We ran r2SCAN+rVV10 on P-6m2 InSe(0001) on Pnnm Bi2O2S(021) and found that its separation work is 0.26 J/m², its minimum distance across the interface d_min is 3.40 angstrom and its interfacial dipole energy is -0.11 eV.

When Im-3m Ta(110) on P42/mnm SnO2(100) is calculated with r2SCAN+rVV10 (remark: this method failed a lab check: work of separation), the separation work is 4.76 J/m².

When Sc(0001) on TiAl-ended Ti3AlC(001) (antiperovskite structure) is calculated with r2SCAN+rVV10, the ideal work of separation (W_sep) is 2.91 J/m², the effective work of adhesion min(W_sep, 2γ_metal) is 2.91 J/m², the Young contact angle θY is 20 deg and the interfacial separation is 2.36 angstrom.

When Fd-3m MgCu2(111) on P21/c MoO2(010) is calculated with r2SCAN+rVV10, the separation work is 2.26 J/m², the minimum distance across the interface d_min is 1.93 angstrom and the work function difference (film minus the substrate) is -2.05 eV.

When CrB4(100) [Pnnm] on Ni3Sn4(001) [C2/m] is calculated with r2SCAN+rVV10, the separation work is 3.54 J/m², the minimum distance across the interface d_min is 2.52 angstrom and the work function difference (film minus the substrate) is -0.56 eV.

When CdS(10-10) [P63mc] on Y2Ge2O7(100) [P43212] is calculated with r2SCAN+rVV10, the separation work is 0.97 J/m², the minimum distance across the interface d_min is 2.24 angstrom and the interfacial dipole energy is -0.49 eV.

We ran r2SCAN+rVV10 on Pmmm KAuO2(001) on I4/mcm KInTe2(110) and found that its separation work is 0.63 J/m², its minimum distance across the interface d_min is 2.62 angstrom and its interfacial dipole energy is -1.74 eV.

When Sr2Ta2O7(010) [Cmcm] on YScO3(001) [Pnma] is calculated with r2SCAN+rVV10, the separation work is 1.33 J/m², the minimum distance across the interface d_min is 2.35 angstrom and the interfacial dipole energy is -1.06 eV.

When Sn(100) on Mo5Si3(101) is calculated with r2SCAN+rVV10, the ideal work of separation (W_sep) is 2.19 J/m², the effective work of adhesion min(W_sep, 2γ_metal) is 1.19 J/m², the Young contact angle θY is 0 deg and the interfacial separation is 1.92 angstrom.

We ran r2SCAN+rVV10 on P63/mmc MoS2(0001) on R-3 ZnSnF6(01-12) and found that its separation work is 0.19 J/m², its minimum distance across the interface d_min is 2.98 angstrom and its interfacial dipole energy is -0.17 eV.

We ran r2SCAN+rVV10 on Ru5Si3(010) [Pbam] on Gd2BiO2(001) [I4/mmm] and found that its separation work is 3.04 J/m², its minimum distance across the interface d_min is 3.07 angstrom and its work function difference (film minus the substrate) is 0.74 eV.

We ran r2SCAN+rVV10 on Cu(111) on HfC(001) and found that its ideal work of separation (W_sep) is 2.44 J/m², its effective work of adhesion min(W_sep, 2γ_metal) is 2.44 J/m², its Young contact angle θY is 72 deg and its interfacial separation is 2.15 angstrom.

We ran r2SCAN+rVV10 on AlGaAs2(112) [P-4m2] [zincblende (110)] on Si3N4(10-10) [P31c] and found that its separation work is 1.72 J/m², its minimum distance across the interface d_min is 1.91 angstrom and its interfacial dipole energy is 1.59 eV.

When Au(111) on Nb2C(0001) is calculated with r2SCAN+rVV10, the ideal work of separation (W_sep) is 4.11 J/m², the effective work of adhesion min(W_sep, 2γ_metal) is 2.45 J/m², the Young contact angle θY is 0 deg and the interfacial separation is 2.27 angstrom.

When Co2Si(001) [Pnma] on V6Si5(010) [Ibam] is calculated with r2SCAN+rVV10, the separation work is 4.79 J/m², the minimum distance across the interface d_min is 2.15 angstrom and the work function difference (film minus the substrate) is 0.54 eV.

We ran r2SCAN+rVV10 on R-3m AgInO2(01-12) on P-4m2 CdZnTe2(001) [zincblende (100)] and found that its separation work is 0.78 J/m², its minimum distance across the interface d_min is 1.97 angstrom and its interfacial dipole energy is -0.16 eV.